According to r2SCAN, orthorhombic In2AgSb (Amm2) (remark: doubtful) has an electronic DOS in a window of about ±0.2 eV centered on the Fermi energy of 0.260 states/eV per atom.
At the PBEsol+D3 level, body-centered tetragonal indium metal shows an electronic DOS in a window of about ±0.2 eV centered on the Fermi energy of 0.392 states/eV per atom and a mean Fermi velocity ⟨v_F⟩ of 16.38 10⁵ m/s.
According to optB86b-vdW, monoclinic TiSnS2Se2 (Cm) (uniaxially strained by -2.4% along [010]) has an electronic DOS in a window of about ±0.2 eV centered on the Fermi energy of 0.202 states/eV per atom.
At the HSE06 level, orthorhombic TaNb2Cr2N5 (Imm2) (at 10 GPa) shows an electronic DOS in a window of about ±0.2 eV centered on the Fermi energy of 0.278 states/eV per atom, a spin polarisation near the Fermi level of -13.96 % and a maximum local spin moment of 2.497 Bohr magnetons.